DFT results

InN, B atom occupying a N lattice site (B_N)
functional: DFT-r2SCAN
QTAIM charge of the B atom with the defect in the +2 charge state: 0.91 e

Si₂CN₄ [Aea2, No. 41], B atom occupying a N lattice site (B_N), on the 8b site with 1 C neighbours at a mean 1.21 Å
functional: DFT-r2SCAN
QTAIM charge of the B atom with the defect in the +2 charge state: 1.05 e
QTAIM charge of the B atom with the defect in the +1 charge state: 0.70 e
QTAIM charge of the B atom with the defect in the 0 charge state: 0.18 e
QTAIM charge of the B atom with the defect in the -1 charge state: -0.05 e
QTAIM charge of the B atom with the defect in the -2 charge state: -0.51 e